Simulation summary

[r2SCAN meta-GGA] hexagonal C5 Mo4 W1 (P6̄m2, hexagonal): phonon contribution to the basal-plane electrical resistivity at 300 K = 8.489 uOhm cm, e-ph resistivity at 300 K (I ∥ c) = 12.30 uOhm cm, electron-phonon mass enhancement parameter λ = 0.178, electronic mean free path at T = 300 K = 22.24 nm
[GGA-PBEsol] tetragonal Ag2 Ca1 Ge2 (I4/mmm, tetragonal): phonon contribution to the basal-plane electrical resistivity at 300 K = 13.53 uOhm cm, e-ph resistivity at 300 K (I ∥ c) = 7.681 uOhm cm, electron-phonon mass enhancement parameter λ = 0.285, electronic mean free path at T = 300 K = 14.29 nm
[r2SCAN meta-GGA] tetragonal Ag3 Pd1 Ti4 (P4/mmm, tetragonal): phonon contribution to the basal-plane electrical resistivity at 300 K = 37.94 uOhm cm, e-ph resistivity at 300 K (I ∥ c) = 46.84 uOhm cm, electron-phonon mass enhancement parameter λ = 0.965, electronic mean free path at T = 300 K = 2.128 nm
[GGA-PBEsol] trigonal Al5 Ga1 N5 P1 (P3m1, trigonal) (remark: doubtful): phonon contribution to the basal-plane electrical resistivity at 300 K = 235.5 uOhm cm, e-ph resistivity at 300 K (I ∥ c) = 1627 uOhm cm, electron-phonon mass enhancement parameter λ = 1.058, electronic mean free path at T = 300 K = 2.682 nm